DFT results

HSE06 with spin-orbit coupling gives La₂Bi₃Te₃I₉ (space group Cm) a difference between the minimum direct gap and the fundamental gap (HSE06+SOC) of 0.04 eV. HSE06 with spin-orbit coupling gives La₃WO₆(BO₃) (space group P6₃) a difference between the minimum direct gap and the fundamental gap (HSE06+SOC) of 0.01 eV and a valley splitting energy at the top of the valence band with the HSE06 hybrid functional of 0.000 meV.